* Co in P63/mmc, hexagonal, substitutional Ga solute on the Co site at the core of a basal-slip ⟨a⟩ edge dislocation, dislocation with 1/3⟨11-20⟩ Burgers vector on the (0001) slip plane, line parallel to ⟨1-100⟩, supercell length 8.7 Å per defect along the line: r2SCAN on RPBE geometries (remark: this method missed its lab check in other metals; this method wrongly puts fcc cobalt below hcp) binding energy to the dislocation (positive if they attract) 0.01 eV
* excess chlorine atom in a-Ta2N, in one cell, at the highest saddle of the easiest endless path, with nearby atoms Ta 2.37, Ta 2.37, Ta 2.37, Ta 2.38, Ta 2.63, Ta 2.78 Å away, without zero-point energy: PBEsol on rescaled r2SCAN geometries (remark: not checked against measurements; a cell of the glass isn't fully settled; for H in metallic glasses such barriers are mostly above the measured ones; a learned potential made the glass) activation energy of permeation (per atom, from Cl2 gas) 2.54 eV, activation energy of diffusion 3.39 eV
* a-InGaZnO (In:Ga:Zn = 4:1:1), O atom (bonded to 2 In and 2 Ga; 2.84 Å from the defect) at an O vacancy (charge +2; the missing O was bonded to 2 In and 1 Ga; nearest metals In at 2.1 Å, In at 2.2 Å, Ga at 2.2 Å, In at 3.2 Å and In at 3.9 Å): HSE06 on r2SCAN geometries (remark: such values missed their lab check; a learned potential made the glass) quadrupole coupling C_Q of ¹⁷O -3.09 MHz
* surface reaction CH3CH2NHCH3_ads → CH3CHNHCH3_ads + H_ads on single-crystal Ru(10-15): rev-vdW-DF2 (remark: not checked against measurements) reaction energy (each species adsorbed separately) -0.42 eV
* pristine Si(001)(2×1), band of the antisymmetric Si-Cl stretch of Cl bonded to Si (one mode per cell) at the reacting site after the step SiH2Cl2(g) → SiHCl2* + H* (at the two atoms of one dimer (bare Si and bare Ge)), in-plane cell area of 2.4 nm²: PBEsol (remark: the product may have lower forms) harmonic wavenumber 560 cm-1
* Sc in place of Al paired with O in place of N at the 180° domain wall on (11-20) in wurtzite AlN, the armchair inversion boundary, charge +1, defect at (0.333, 0.667, 0) and (0.333, 0.667, -0.5) of the non-polar parent's cell, one defect per 107 Å² of wall: r2SCAN+rVV10 shortest bond of Sc (at its best place at the wall) 1.99 Å, Bader charge of Sc (at its best place at the wall) 1.90 e, shortest bond of O (at its best place at the wall) 1.88 Å, Bader charge of O (at its best place at the wall) -1.74 e, shortest bond of Sc (in its preferred domain) 2.01 Å, Bader charge of Sc (in its preferred domain) 1.90 e
* WF2⁺ formation from gas-phase WF3 (e⁻ + WF3 → WF2⁺ + F + 2e⁻): B2GP-PLYP-D3(BJ)//ωB97X-D3(BJ) (remark: not checked against measurements; a ground state's spin is unsure) thermochemical threshold energy at 0 K 13.79 eV
* gas-phase reaction W(CO)5(py) → W(CO)4(py) + CO, py: pyridine: a collision-limit estimate on CCSD(T)//PBE0-D3(BJ) (remark: not checked against measurements) log10 of an upper bound on the high-pressure rate constant in s⁻¹ (200 °C) 0.3, log10 of an upper bound on the high-pressure rate constant in s⁻¹ (300 °C) 3.5, log10 of an upper bound on the high-pressure rate constant in s⁻¹ (400 °C) 5.7
* reactant complex of the gas-phase reaction CoCp(CO) + Si(OH)2(OSiH3)2 → CoH(OSi(OH)(OSiH3)2)Cp(CO), triplet; second reactant: a molecular model of a geminal silanol; surface modeled: silica: ωB97X-D3(BJ) entropy at 298 K and 1 bar relative to the separated reactants -192.2 J/(mol K), total Hirshfeld charge on the first reactant's atoms -0.09 e, net spin population on the first reactant's atoms 1.95
* vacancy-compensated Ca-doped Pca2₁ ZrO2, Ca on 3.12% of cation sites and vacancies on 1.56% of O sites, ε_biax = +2%, (111) film, one Zr31CaO63 SQS, monodomain, axes: 1 long, 3 along P (P = 0 in fluorite): r2SCAN (remark: not checked against measurements) piezoelectric constant e33 -1.19 C/m², piezoelectric constant e31 -2.34 C/m², piezoelectric constant e32 -2.04 C/m², piezoelectric constant e15 -0.38 C/m², piezoelectric constant e24 0.75 C/m²
* the first intermediate in the aqueous cleavage of the Si-N bond of Si(NHSiH3)2(OH)-NHSiH3 (a cluster model of silicon nitride) by HF with H3O⁺, 3 further explicit waters, etchant at 1 mol/L, its parts already together, associative path; at this point: adduct: B3LYP-D4/C-PCM Si-N distance (bond to the leaving group) 1.997 Å, Si-F distance (new bond) 1.747 Å, angle between the new bond and the bond to the leaving group 175 degrees
* bare Mo(110) slab, Hf atom (bonded to 4 Br, and to 4 Mo of the surface) of intact adsorbed HfBr4, coverage 0.89 × 10¹⁴ cm⁻²: r2SCAN on r2SCAN+rVV10 geometries (remark: partly dissociated, with a bond stretched by over 18%) Bader charge of Hf (ground state) 1.46 e, Bader charge of Hf (with the core hole, counting its charge) 0.97 e, adsorbate's gain of Bader electrons with the core hole (which overstates the charge transfer) 1.34
* cubic Sc2O3 in Ia-3, Ge on Sc's site, on the 8a site with 6 O neighbours at a mean 2.12 Å: r2SCAN Bader charge of the Ge atom (defect charge +1) 2.51 e, Bader charge of the Ge atom (defect charge -1) 1.35 e
* amorphous In-Ga-Zn oxide (In:Ga:Zn = 3:1:1), In atom (bonded to 5 O at 2.02 to 2.48 Å), defect-free, quenched sample 4: r2SCAN (remark: such values missed their lab check, which had only other elements; a learned potential made the glass) quadrupole coupling C_Q of ¹¹⁵In -261 MHz, field-gradient asymmetry η 0.18
* tetragonal Al3Zr, top surface (001), transport within that plane at right angles to [100], monocrystalline, completely diffuse boundary scattering, D0_23 ordering: r2SCAN + a Boltzmann size-effect model (remark: not checked against measurements; its bulk resistivity comes from a calculation that missed its lab check) square-wire resistivity at 295 K (5 nm wide) 40.0 μΩ cm, square-wire resistivity at 295 K (10 nm wide) 24.1 μΩ cm, square-wire resistivity at 295 K (20 nm wide) 16.0 μΩ cm
* amorphous InGaZnO4 (cooled at 270 K/ps), In atom (bonded to 5 O; to 6 O without the defect; 3.68 Å from the defect) at an O vacancy holding two H (charge +2; as one H on metal and a hydroxyl; the missing O was bonded to 1 In, 1 Ga and 2 Zn; nearest metals Ga at 1.8 Å, In at 2.1 Å, Zn at 2.4 Å, Zn at 2.5 Å and In at 3.5 Å): r2SCAN (remark: not checked against measurements; a learned potential made the glass; without the cell's charged background, about 0.2 eV higher per unit of positive charge; with the core hole its sign may differ) initial-state In 1s binding-energy shift (relative to its element's mean in the defect-free film) 0.79 eV, initial-state In 1s binding-energy shift (relative to the same atom without the defect) 0.29 eV
* (Al, Sb) co-doped rutile TiO2 with 1 Al and 1 Sb on Ti sites in 8 formula units, Imm2 symmetry, lowest in energy of the configurations tested, relaxed at zero stress, axes as in ideal rutile (a ≤ b): LDA (remark: the same calculation in PBEsol on the r2SCAN+rVV10 structure missed its lab check) optical permittivity along a 6.22, optical permittivity along b 6.22, optical permittivity along c 7.28
* BN in F-43m, cubic, defect pair of O at the N position and C at the N position (ON–CN), lowest-energy configuration for each charge state: HSE06 (remark: not checked against measurements) lowest principal value of the elastic dipole (positive if it expands the crystal) (charge 0) 4.9 eV, middle principal value of the elastic dipole (positive if it expands the crystal) (charge 0) 5.1 eV, highest principal value of the elastic dipole (positive if it expands the crystal) (charge 0) 6.7 eV
* scandium-doped wurtzite GaN (16.7% of cation sites), σ = 0, Ga40Sc8N48 SQS (one configuration), homogeneous P reversal, wurtzite → h-BN-like → inverted wurtzite: r2SCAN+rVV10 (remark: this method missed its lab check; real films switch at far lower fields) intrinsic coercive field from the path's steepest slope (forward) 30.7 MV/cm, intrinsic coercive field from the path's steepest slope (backward) 30.7 MV/cm
* the gas-phase dissociation GeF4(PH3) → GeF4 + PH3: r2SCAN-D4//ωB97X-D3(BJ) (remark: not checked against measurements) bond dissociation energy at 0 K 0.17 eV
* Ta vacancy defect on the CuAl2-type Ta2Si(101) surface terminated by both Si and Ta atoms, ideal bulk truncation, energetically most favorable termination: RPBE + transition-state theory with r2SCAN vibrations (remark: the same calculation in r2SCAN missed its lab check on pure metals' adatoms; a lower path may exist; uses lower magnetic states in which it wasn't relaxed; this ideal face wouldn't be stable in equilibrium) log10 of the defect's own diffusion coefficient in cm²/s at 300 °C (across [-1-11]) -29.3
* bare α-Al2O3(0001), C atom (bonded to H, 2 C and Ru; one of 8 alike) of intact adsorbed Ru(EtCp)2, coverage 0.73 per nm²: r2SCAN ΔSCF on r2SCAN+rVV10 geometries (remark: not checked against measurements) core-level C 1s binding-energy shift (relative to C bonded to H, 2 C and Ru in gaseous Ru(EtCp)2, 1.43, 1.43 and 2.18 Å from its heavy neighbours) 0.28 eV, initial-state part of the C 1s shift (relative to C bonded to H, 2 C and Ru in gaseous Ru(EtCp)2, 1.43, 1.43 and 2.18 Å from its heavy neighbours) 1.08 eV, final-state (screening) part of the C 1s shift (relative to C bonded to H, 2 C and Ru in gaseous Ru(EtCp)2, 1.43, 1.43 and 2.18 Å from its heavy neighbours) -0.80 eV
* fivefold-coordinated site on the α-AlF3 (01-12) surface, reaction Al(CH3)* + F* + CH4(g) → Al(CH3)2* + HF(g) at a top Al atom (originally bonded to 5 F), surface area of 1.92 nm² per cell: r2SCAN+rVV10 (remark: not checked against measurements; a state may be metastable) reaction energy of the ligand's uptake 3.27 eV
* amorphous ternary oxide containing indium and zinc in a mole ratio of 1 to 1, O atom (bonded to 1 In and 3 Zn; 2.59 Å from the defect) at an O vacancy (charge 0; the missing O was bonded to 1 In and 3 Zn; nearest metals In at 1.5 Å, Zn at 1.7 Å, Zn at 2.4 Å, Zn at 2.4 Å and In at 3.4 Å): LAK on r2SCAN geometries (remark: such values missed their lab check; a learned potential made the glass) quadrupole coupling C_Q of ¹⁷O -3.51 MHz
* the gas-phase dissociative ionization e⁻ + CrO2F2 → CrOF2⁺ + O + 2 e⁻: r2SCAN-D4//ωB97X-D3(BJ) (remark: not checked against measurements; the double hybrid and the other functionals disagree) thermochemical threshold energy at 0 K 15.52 eV
* samarium-doped tetragonal HfO2 (space group P42/nmc) with Sm on 12.5% of its cation sites and compensating vacancies on 3.12% of its O sites, zero pressure, one Hf28Sm4O62 SQS: LDA (remark: not checked against measurements; the tetragonal cell is distorted, and is tetragonal only on average; nearer to cubic than to tetragonal) shortest edge of the pseudocubic cell 5.067 Å, middle edge of the pseudocubic cell 5.081 Å, longest edge of the pseudocubic cell 5.082 Å
* gaseous Co(MeCp)(cod), cod: 1,5-cyclooctadiene: ωB97M-V//PBE0-D3(BJ) ground-state spin multiplicity 1
* magnesium and tantalum co-doped AlN, hexagonal BN-like polymorph with planarity enforced, 25% and 12.5% of cation sites respectively, epitaxially strained to the (0001) plane of the wurtzite phase at -2% biaxial strain, single Al30Mg12Ta6N48 SQS: HSE06 on r2SCAN+rVV10 geometries (remark: not checked against measurements) energy relative to the wurtzite film 373.6 meV per formula unit
* adsorbed P2 on Al/Sc-terminated Al3Sc(111): rev-vdW-DF2 net Bader charge on the adsorbate -2.41 e, work function change on adsorption (one adsorbate per 1.16 nm²) 0.22 eV, highest harmonic wavenumber of the adsorbate 340 cm-1
* a-InGaZnO (In:Ga:Zn = 4:2:3), O atom (bonded to 1 In and 2 Ga; 1.68 Å from the defect) at interstitial H (charge +1; as a hydroxyl; nearest metals Zn at 2.3 Å, Zn at 2.4 Å, In at 2.7 Å, In at 2.8 Å and Ga at 2.9 Å): r2SCAN (remark: not checked against measurements; a learned potential made the glass; the structure isn't a minimum in HSE06; includes a lasting rearrangement of the glass; without the cell's charged background, about 0.2 eV higher per unit of positive charge; with the core hole its sign may differ) initial-state O 1s binding-energy shift (relative to its element's mean in the defect-free film) 0.42 eV, initial-state O 1s binding-energy shift (relative to the same atom without the defect) 0.32 eV
* pristine monoclinic HfO2(001), surface Hf atom (bonded to 6 O; 0.9 Å below the adsorbate-free surface's top heavy atom) beside reacted acetylacetone (enol) (split into C5H7O2 (on Hf) and H (on O)), coverage 0.95 × 10¹⁴ cm⁻²: HSE06 ΔSCF on r2SCAN+rVV10 geometries (remark: its lab check passed, but had no case like this; the surface is metastable, as it has a lower form; other products may be lower; less sure for a transition metal in a compound) core-level Hf 4f7/2 binding-energy shift (relative to the substrate's own line) -0.08 eV
* a CuInP2S6-type monolayer of CuInP2S6, at +4% biaxial strain, uniform polarization reversal at fixed lattice, at the transition state: r2SCAN+rVV10 (remark: not checked against measurements) shortest In-S distance (In with 6 neighbors) 2.61 Å, longest In-S distance (In with 6 neighbors) 2.76 Å, shortest Cu-S distance (Cu with 6 neighbors) 2.31 Å, longest Cu-S distance (Cu with 6 neighbors) 3.48 Å